First-principles data

- PdCuAsO (P4/nmm), (100) slab, 3.9 Å film: PBEsol surface formation energy 0.66 J m⁻²
- Ca2CuF8 (C2/m), (100) surface, 8.9 Å film: PBEsol largest on-site spin moment 0.501 Bohr magnetons
- BaMgAuAg (R3m), (11$\bar{2}$0) slab, 4.7 Å film: r2SCAN+SOC (remark: doubtful: it includes the strain energy of another functional's geometry) surface formation energy 0.67 J m⁻²
- Cd$_{6}$S$_{5}$Se (Pmmm), neutral interstitial Cd, 24-atom cell: HSE06 computed largest eigenvalue gap in the neighborhood of the Fermi level 0.738 eV, computed energy of the lowest unoccupied state relative to the highest occupied state 0.000 eV
- Ti6CN3 (P21/m), (001) surface, 8.3 Å film: SCAN+rVV10 work function 3.68 eV
- Ti3AlN2 (P63/mmc), Mo substituting for Ti (6-fold site), 1 in 24: r2SCAN+rVV10 energy of substitution 3.25 eV
- Hf5NbRu4 (P4/mmm), (101) surface, 12.6 Å film: r2SCAN N(E) within ~0.2 eV of E$_{F}$ 0.510 states/eV per atom
- TiWB2 (Pmc21): mBEEF N(E) within ~0.4 eV of E$_{F}$ 0.206 states/eV per atom
- ZrV4W (F-43m), neutral V-on-W antisite, 24-atom cell: TASK N(E) within ~0.4 eV of E$_{F}$ 1.319 states/eV per atom
- Hg$_{6}$ZnSe$_{3}$Te$_{4}$ (Cm), neutral antisite Se on the Hg sublattice (site 5 of 6), 42-atom cell, from the pure elements: PET-OMAD-S (machine-learned potential) formation energy E$_{f}$ 1.20 eV
- YbBi$_{2}$O$_{4}$Cl (P4/mmm), neutral Yb vacancy, 32-atom cell, from the pure elements: r2SCAN formation energy E$_{f}$ 12.60 eV
- LaPt4Zn6 (P-6m2): HSE06 N(E) within ~0.4 eV of E$_{F}$ 0.305 states/eV per atom